crystal  symmetry  system  functional  result
CaPb3Se3S  Pm-3m  start: r²SCAN  G0W0's levels and their symmetry (from r²SCAN, with HSE06's spin-orbit coupling)  margin of the class by G0W0 0.33 eV; inversion energy by G0W0 (negative if inverted) 0.33 eV
PtSb2Te5  P-3m1  start: HSE06  G0W0 from HSE06 with spin-orbit coupling  margin of the class by G0W0 0.41 eV; inversion energy by G0W0 (negative if inverted) -0.41 eV
hafnium selenide HfSe5  Cmcm  start: r²SCAN  G0W0's levels and their symmetry (from r²SCAN, with HSE06's spin-orbit coupling)  margin of the class by G0W0 0.13 eV